Calculations on aqueous [Zr(OH)6]²⁻ (octahedral, singlet) with ωB97M-V/SMD//B3LYP-D4 with 12 explicit outer waters yield an average total IAO charge on the outer-sphere water molecules of -0.78 e. Calculations on a surface Mo atom (bonded to 10 Mo, and to Mo and Cl of the adsorbate; level with the adsorbate-free surface's top heavy atom; one of 3 alike) beside the adsorbed product of the step MoCl5 → MoCl4* + Cl* on bare Mo(110) (coverage 0.89 per nm²) with r2SCAN+rVV10 (remark: the product may have lower forms) yield a d_min(Mo–Mo) of 2.65 angstrom, a d_max(Mo–Mo) of 3.18 angstrom, a length of the Mo–Mo bond to the adsorbate of 2.46 angstrom and a Mo–Cl(ads) bond length of 2.52 angstrom.